First-principles data

Ag₃GaMg [P2₁/c]; r²SCAN; ρλ along the worst axis 16.8 ×10⁻¹⁶ Ω m²
CsTcF5 [Pmc21]; r²SCAN; mean-field estimate of the ordering temperature 74 K; Curie–Weiss θ -77 K; total magnon bandwidth W_mag 13 meV; spin-wave velocity vsw (maximum) 5.4 km s⁻¹
CaPd₄Zn₈ [I4/mmm]; r²SCAN; 3d-projected local density of states at the Fermi level per eV per calcium atom 0.57; 4d-projected local density of states at the Fermi level per eV per palladium atom 0.18; 3d-projected local density of states at the Fermi level per eV per zinc atom 0.008
Nb3Mn2Ru [P4/mmm]; r²SCAN; ρλ along the worst axis 19.0 ×10⁻¹⁶ Ω m²
MgRh6Ge3P [P-6m2]; r²SCAN; ε2^inter(3 eV) 14; ε2^inter(5 eV) 9.7
K2Ga3 [I4/mmm]; r2SCAN shifted to the HSE06 gap; calculated E_onset − Eg 0.26 eV; direct-transition absorption onset at α = 10 × 10⁴ cm⁻¹ 1.43 eV; direct optical absorption coefficient α at λ = 589 nm 55 per μm; ideal PCE at 0.5 μm absorber thickness (direct transitions only) 19.7 %
LiPb2B5O10 [P21/m]; r²SCAN; electron density-of-states effective mass 0.73 mₑ; Nc at room temperature 1.6e+19 cm^-3; energy separation between the two lowest conduction bands 0.39 eV; mh 2.4 mₑ; hole DOS mass mdh 2.6 mₑ; NV (300 K) 1.1e+20 cm^-3
Pd₆Sn₂Te [P6̄2m]; r²SCAN; K0 135 GPa
B₆Be₄O₁₂S [I4̄3m]; HSE; calculated Eg 9.1 eV
GeO₄Sr₂ [Pna2₁]; r²SCAN; 4s orbital population per Ge atom (occupied states) 0.5; VBM-referenced center of mass of the occupied Ge 4s partial DOS -6.00 eV; 4p orbital population per Ge atom (occupied states) 1.0; VBM-referenced center of mass of the occupied Ge 4p partial DOS -3.21 eV; 2p orbital population per O atom (occupied states) 5.2; VBM-referenced center of mass of the occupied O 2p partial DOS -1.53 eV
AlHf₂Sn [P2₁/m]; r²SCAN; real relative permittivity (n² − k²) at 633 nm 4.6; ε2 at 633 nm 20
Cu₃Sb₄U₃ [I4̄3d]; r²SCAN; modulus of the antimony nuclear quadrupole coupling e²Qq/h 225 MHz; highest Sb NQR frequency 66.9 MHz
Co₂MnNNi [P4/mmm]; r²SCAN; 3d orbital population per Mn atom (occupied states) 5.6; Mn 3d-band center vs. EF (occupied states) -2.68 eV; 3d orbital population per Co atom (occupied states) 7.7; Co 3d-band center vs. EF (occupied states) -2.45 eV; 3d orbital population per Ni atom (occupied states) 8.8; Ni 3d-band center vs. EF (occupied states) -1.81 eV
Sb₃SeSn₄ [Cmmm]; r2SCAN+rVV10; K0 60 GPa
Ag₃Ca₄Pt [Pm]; r²SCAN; mean net atomic charge of Ca from Bader analysis 1.36 e; mean net atomic charge of Pt from Bader analysis -1.90 e; mean net atomic charge of Ag from Bader analysis -1.18 e
Ge₃La₂MnPd₄ [P4̄m2]; r²SCAN; max. atomic-sphere spin moment ms 4.05 μB